Computed values

monoclinic Ba4AuAg2 (C2/m, monoclinic), (0 1 0) facet, 12.0 Å slab | HSE06 | calculated band gap E_g: 0.00 eV